- amorphous InGaZnO4 of low density (5.24 g/cm³), O atom (bonded to 1 In, 2 Ga and 1 Zn; 3.06 Å from the defect) at an O vacancy holding one H (charge -1; as H on metal; the missing O was bonded to 1 Ga and 2 Zn; nearest metals Zn at 1.3 Å, Zn at 1.6 Å, Ga at 1.7 Å, In at 3.1 Å and Zn at 3.5 Å): LAK on r2SCAN geometries (remark: such values missed their lab check; a learned potential made the glass; metals trap two of the electrons, and in HSE06 such forms are almost never as stable as charge +1) quadrupole coupling C_Q of ¹⁷O 2.68 MHz